K3CuAg2C6 in C2/m / HSE06 hybrid DFT (remark: doubtful: it includes the strain energy of another functional's geometry) / KCuC2–KAgC2 mixing energy (P4/mmm endmembers as reference) 0.634 meV per atom
RhTi2 in No. 139 / r²SCAN+D3(BJ)-ATM / density of states within about 0.2 eV of the Fermi energy 0.425 states/eV per atom / mean Fermi speed 4.381 10⁵ m/s
Cd4Mg2SeSTe4 in No. 5 / r2SCAN meta-GGA / bulk modulus K 49 GPa
WC-type ZrTe / OFR2 / density of states within about 0.2 eV of the Fermi energy 0.153 states/eV per atom / mean Fermi speed 2.764 10⁵ m/s
WO3 in No. 113, -2.25% biaxial strain in the (100) plane / vdW-DF-C09 (remark: doubtful: the cells may differ in a second way, such as a distortion that only some of them made, so their differences needn't come from the stated change) / calculated direct band gap 1.419 eV [measured: unstrained WO3 (P21/c): smallest direct gap = 3.5 eV (direct optical gap, photoelectrochemical)]
NbSi4C5 in No. 156 / DFT (PBEsol) / wavenumber of the lowest-lying optical phonon at the Brillouin zone centre (negative if imaginary) 33.82 cm^-1
Cd3Zn2SSe4 in No. 44 / PET-OMat-S (machine-learned potential) / wavenumber of the lowest-lying optical phonon at the Brillouin zone centre (negative if imaginary) 37.45 cm^-1
Al2PAs in No. 115, at 8 GPa / PET-MAD-S 1.6 (machine-learned potential) / volume per atom 20 Å³ per atom
CdMgS2 in No. 166 / N12 / wavenumber of the lowest-lying optical phonon at the Brillouin zone centre (negative if imaginary) 62.18 cm^-1
PbGeTe4 in No. 97, +0.5% biaxial strain in the (001) plane / MACE-MPA-0 (machine-learned potential) / wavenumber of the lowest-lying optical phonon at the Brillouin zone centre (negative if imaginary) -100.3 cm^-1
B4P3N in No. 44, +3% biaxial strain in the (010) plane / rVV10 / E(ε) − E(0) 43.49 meV per atom / mean biaxial stress (tension positive) 14.45 GPa
NbHf2Si in No. 123 / DFT (PBEsol) (remark: doubtful) / intraband plasma energy for polarisation parallel to the c axis 3.476 eV / ρλ figure of merit for c-axis transport 17.79 10⁻¹⁶ Ω m²